Calculated properties

According to r2SCAN+rVV10, a Si dangling bond (backed by two Si and one Ge, a centre of the Pb family) near the interface of SiO$_2$ on Si$_{0.5}$Ge$_{0.5}$(001) strained to the silicon lattice (0.9 Å into the Si0.5Ge0.5 from interface 1, total charge 0, reaction: Si• + NH3 → Si-NH2 + H) (remark: one path at one site in one model; the bonds that change differ from those named; the released atom ends up bonded, not free; may include a change elsewhere in the stack; the products have a lower arrangement; not checked against measurements) has an energy of the final state relative to the neutral dangling bond alone and NH3 in the gas of -0.22 eV.